compound, method, remark, activation energy relative to the separately adsorbed reactants [eV]
the reaction Ru(CO)4* + O* → Ru(CO)3* + CO2* on Ru(0001), optB88-vdW//rev-vdW-DF2, "the same calculation in rev-vdW-DF2 missed its lab check; only an estimate, as no saddle converged", 1.70